Sn on Ir's site in amorphous Ir45Ta55, mean over sites | RPBE on r2SCAN geometries (remark: not checked against measurements; a learned potential made the glass; only 2 sites gave a value; sites were chosen for an easy hop of the host's atom) | energy gained on bringing an Ir vacancy from far away to a neighbouring site 0.09 eV | barrier to jump into a neighbouring Ir vacancy 0.38 eV